formula; system; theory; remark; energy difference between the reversed and initial states at fixed dopant positions [meV per formula unit]; spontaneous polarization P_s (half the switched charge along c) [μC/cm2]
Pca2₁ ZrO2 with 6.25% Ce on the cation sites; (001) film at +2% biaxial strain, one quasi-random Zr30Ce2O64 cell, uniform polarization reversal with the polar and spacer layers swapping roles; r²SCAN; not checked against measurements; 0.0; 39.9
Ba- and Mo-codoped o-HfO2 (Pca2₁), Ba at 6.25% and Mo at 6.25% of the cation sublattice; stress-free, one quasi-random Hf28Ba2Mo2O64 cell, uniform polarization reversal with oxygen crossing the cation planes, through Pbcm; r²SCAN; not checked against measurements; 0.1; 85.2
erbium-doped HfO2 in the polar Pca2_1 phase, Er on 6.25% of cation sites with compensating V_O on 1.56% of O sites; (001) film at 0% biaxial strain, one quasi-random Hf30Er2O63 cell, uniform polarization reversal with the polar and spacer layers swapping roles; r²SCAN; not checked against measurements; 15.3; 47.4
strontium-doped Hf0.75Zr0.25O2 in the polar Pca2_1 phase, Sr on 3.12% of cation sites with compensating V_O on 1.56% of O sites; stress-free, one quasi-random Hf23Zr8SrO63 cell, uniform polarization reversal with the polar and spacer layers swapping roles; LDA; not checked against measurements; 23.4; 51.9
polar orthorhombic (Pca21) Hf0.5Zr0.5O2 with Se on 6.25% of the anion sites; stress-free, one quasi-random Hf16Zr16O60Se4 cell, uniform polarization reversal with the polar and spacer layers swapping roles; LDA; not checked against measurements; 82.7; 53.6
Pca2₁ HfO2 with 6.25% Ce on the cation sites; (001) film at +1% biaxial strain, one quasi-random Hf30Ce2O64 cell, uniform polarization reversal with the polar and spacer layers swapping roles; LDA; not checked against measurements; 0.0; 51.2
polar orthorhombic (Pca21) Hf0.5Zr0.5O2 with Y on 3.12% of the cation sites and P on 3.12% of the cation sites; stress-free, one quasi-random Hf15Zr15YPO64 cell, uniform polarization reversal with the polar and spacer layers swapping roles; LDA; not checked against measurements; 30.5; 51.1
magnesium-doped HfO2 in the polar Pca2_1 phase, Mg on 6.25% of cation sites with compensating V_O on 3.12% of O sites; (111) film at 0% biaxial strain, one quasi-random Hf30Mg2O62 cell, uniform polarization reversal with the polar and spacer layers swapping roles; r²SCAN; not checked against measurements; 36.4; 44.9